ordered Hf0.5Zr2.5Ti2Si3 (space group Amm2, No. 38); PBEsol; electronic DOS in a window of about ±0.4 eV centered on the Fermi energy 0.599 states/eV per atom
CoNi3Si8 (space group Pm-3m, No. 221), +0.5% biaxial strain in the (001) plane; PBE (remark: doubtful); electronic DOS in a window of about ±0.4 eV centered on the Fermi energy 0.191 states/eV per atom
YMn3Nb3Ge6 (space group P6mm, No. 183); AM05; electronic DOS in a window of about ±0.4 eV centered on the Fermi energy 0.514 states/eV per atom; spin polarization around the Fermi energy 11.22 %; highest spin moment of any atom 2.080 Bohr magnetons
pyrite palladium diselenide, -3% uniaxial strain along [111], other dimensions held; PBEsol; electronic DOS in a window of about ±0.4 eV centered on the Fermi energy 0.553 states/eV per atom; strain-induced change in total energy 7.230 meV atom⁻¹; tension-positive uniaxial stress -4.182 GPa
Co3RuSi8 (space group Cmmm, No. 65); BLYP; electronic DOS in a window of about ±0.4 eV centered on the Fermi energy 0.398 states/eV per atom
PdRuNi2Ge2Si2 (space group Pm), at 20 GPa; r2SCAN; electronic DOS in a window of about ±0.4 eV centered on the Fermi energy 0.213 states/eV per atom
ordered Ta0.75Nb0.25Ir2 (space group P3m1, No. 156); PBEsol; electronic DOS in a window of about ±0.4 eV centered on the Fermi energy 0.877 states/eV per atom
Ti3Mo3Al2C4 (space group P3m1, No. 156), at 5 GPa; r2SCAN; electronic DOS in a window of about ±0.4 eV centered on the Fermi energy 0.394 states/eV per atom
WMoAl10 (space group P312), +1.5% uniaxial strain along [1-100], other dimensions held; optB88-vdW; electronic DOS in a window of about ±0.4 eV centered on the Fermi energy 0.184 states/eV per atom
HfCoNiSi2 (space group P4/nmm, No. 129); PBEsol; electronic DOS in a window of about ±0.4 eV centered on the Fermi energy 0.557 states/eV per atom
InGaBSb3 (space group Cm, No. 8), +1% uniaxial strain along [010]; PBE; electronic DOS in a window of about ±0.4 eV centered on the Fermi energy 0.113 states/eV per atom; strain-induced change in total energy 0.640 meV atom⁻¹; tension-positive uniaxial stress 0.757 GPa
CsK2 (space group P63/mmc); PBEsol; electronic DOS in a window of about ±0.4 eV centered on the Fermi energy 0.692 states/eV per atom